At the r2SCAN level, Th2Sn3Bi3 [R-3m, no. 166] (periodic 1/1 multilayer) shows a ΔH_f of -0.38 eV/atom.